Simulation summary

Crystal & Symmetry & Case & lab value & Theory & Remark & Surface energy σ [J m⁻²] \\
\hline
wurtzite AlAs(11$\bar{2}$0) slab & P6$_{3}$mc, #186 & 8.1 Å thick & - & PBE & - & 0.63 \\
hexagonal Fe$_{6}$HfGe$_{6}$(10$\bar{1}$1) slab & P6/mmm, #191 & 3.8 Å thick & - & PBEsol & not the ground state & 1.65 \\
Li5TlIn & R3m & (11-20) surface, 6.8 Å film & - & LDA & - & 0.81 \\
B4 ZnO(11$\bar{2}$0) slab & - & 9.9 Å thick & - & Tersoff (force field) & - & 0.64 \\
rhombohedral BiAgAsI(11$\bar{2}$0) slab & R3m, #160 & 6.2 Å thick & - & PBEsol & doubtful: it includes the strain energy of another functional's geometry & 0.32 \\
orthorhombic Ga$_{3}$As$_{2}$Sb(010) slab & Imm2, #44 & 18.6 Å thick & - & r2SCAN & doubtful: it includes the strain energy of another functional's geometry & 0.72 \\
rock-salt CsI(110) slab & - & 10.8 Å thick & - & PBE+D3(BJ) & doubtful: it includes the strain energy of another functional's geometry & 0.21 \\
rock-salt BaSe(001) slab & - & 13.1 Å thick & - & PBEsol & - & 0.33 \\
fcc Ag(110) slab & - & 10.0 Å thick & Ag (Fm-3m): mean surface energy = 1.1 J/m² & PET-OMat-S (machine-learned potential) & - & 0.84 \\
AuSn2 & Pbca & (100) surface, 6.9 Å film & - & LDA & doubtful: it includes the strain energy of another functional's geometry & 0.91 \\
orthorhombic ordered W$_{0.5}$Mo$_{0.5}$N(110) slab & Pmm2, #25 & 9.1 Å thick & - & RPBE & doubtful: it includes the strain energy of another functional's geometry & 1.36 \\
rock-salt LaSe & Fm-3m & (110) surface, 8.5 Å film & - & MACE-MPA-0 (machine-learned potential) & - & 0.83 \\